Computed values

Within PBEsol ΔSCF on HSE06 geometries, a Zr atom (bonded to 7 O at 2.12 to 2.36 Å; 1.9 Å from the defect's centre; 2.6 Å into the amorphous ZrO2 from the interface) at an O vacancy (charge 0; 4.2 Å into the amorphous ZrO2 from the interface) in a stack of a-ZrO₂ on a-Al₂O₃ (remark: atoms' shifts narrowly missed their lab check; one small model of the interface; includes a wider rearrangement of the stack) is found to have a core-level Zr 3d binding-energy shift (relative to the same atom without the defect) of -1.25 eV, an initial-state part of the Zr 3d shift (relative to the same atom without the defect) of -0.59 eV and a final-state (screening) part of the Zr 3d shift (relative to the same atom without the defect) of -0.66 eV. Within HSE06 ΔSCF, a Zr atom (bonded to 7 O at 1.96 to 2.46 Å; 2.7 Å from the defect's centre; 0.9 Å into the amorphous ZrO2 from the interface) at an O vacancy (charge +2; 2.8 Å into the amorphous ZrO2 from the interface) in a stack of amorphous ZrO2 on amorphous SiO2 (remark: atoms' shifts narrowly missed their lab check; one small model of the interface; includes a wider rearrangement of the stack; atoms move off their sites) is found to have a core-level Zr 3d binding-energy shift (relative to the same atom without the defect) of 0.85 eV. A Zr atom (bonded to 6 O at 1.97 to 2.23 Å; 2.4 Å from the defect's centre; 3.8 Å into the orthorhombic Hf0.5Zr0.5O2 from the interface) at an O vacancy (charge +2; 5.9 Å into the orthorhombic Hf0.5Zr0.5O2 from the interface) in a stack of orthorhombic Hf0.5Zr0.5O2(100) on amorphous SiO2 was studied in HSE06 ΔSCF (remark: atoms' shifts narrowly missed their lab check; one small model of the interface; the alloy is an ordered stand-in), where its core-level Zr 3d binding-energy shift (relative to the mean line inside the orthorhombic Hf0.5Zr0.5O2 without the defect) equals 0.31 eV. The Zr–F complex (Zr_{In}–Fᵢ) in c-In₂O₃ (charge 0, on the In site with 6 O at 2.13 to 2.23 Å, atom: Zr with 6 O at 2.07 to 2.21 Å and 1 F at 2.12 Å, part of the defect) was studied in PBEsol ΔSCF on r2SCAN geometries (remark: such values missed their lab check, which had only other elements), where its core-level Zr 3d binding-energy shift (relative to Zr on In's site at charge +1) equals -0.30 eV.